DFT results

Formula	Case	Theory	Remark	Smallest pseudocubic lattice constant [angstrom]	Intermediate edge length of the pseudocubic cell [angstrom]	Longest pseudocubic lattice parameter [angstrom]
charge-compensated K-doped tetragonal HfO₂ (P42/nmc) with K on 6.25% of cation sites and vacancies on 4.69% of O sites	stress-free, one quasi-random Hf30K2O61 cell	DFT (LDA)	not checked against measurements; the tetragonal cell is distorted, and is tetragonal only on average	5.046	5.053	5.090
Al-Mo co-doped m-Hf₀.₅Zr₀.₅O₂ (P21/c), 12.5 cat% Al and 6.25 cat% Mo	stress-free, one quasi-random Hf13Zr13Al4Mo2O64 cell	hybrid DFT (HSE06)	not checked against measurements	5.083	5.094	5.328
orthorhombic antipolar Hf₀.₂₅Zr₀.₇₅O₂ (space group No. 61, Pbca) containing gadolinium on 12.5% of its cation sites and charge-balancing oxygen vacancies on 3.12% of its O sites	stress-free, one quasi-random Zr21Hf7Gd4O62 cell	DFT (PBEsol)	not checked against measurements	5.072	5.134	5.264
non-polar orthorhombic (Pbcn) HfO2 with La on 6.25% of the cation sites and compensating vacancies on 1.56% of the O sites, with the dopants filling adjacent cation planes in turn, normal to the polar phase's b axis	stress-free, Hf30La2O63 cell	DFT (r2SCAN)	not checked against measurements	4.954	5.240	5.713